Simulation summary

Q: What does DFT (PBEsol) give for CoNi3Cu2Sn2 intermetallic (Pm) (+0.8% (010) biaxial strain)?
A: The magnetic moment is 0.06 Bohr magnetons per atom.

Q: What does DFT (PBEsol) give for RuNiCu3 intermetallic (I4mm) (-2.4% (110) biaxial strain)?
A: The average volume per atom is 11.4 Å³/atom.